Calculated properties

PBE0-D3(BJ) run on gas-phase reaction AsF2 → AsF + F finished: R(As-F_LG) in the reactant, LG = leaving group = 1.729 angstrom, total Wiberg-Mayer bond order to the leaving ligand = 0.78, relaxed stretching force constant of the bond being broken = 431 N/m, q_Bader(LG), reactant (LG = leaving group) = -0.68 e, electronic bond dissociation energy without fragment relaxation = 441 kJ/mol
PBE0-D3(BJ) run on gas-phase reaction AsF3 → AsF2 + F finished: R(As-F_LG) in the reactant, LG = leaving group = 1.715 angstrom, total Wiberg-Mayer bond order to the leaving ligand = 0.73, relaxed stretching force constant of the bond being broken = 446 N/m, q_Bader(LG), reactant (LG = leaving group) = -0.69 e, electronic bond dissociation energy without fragment relaxation = 477 kJ/mol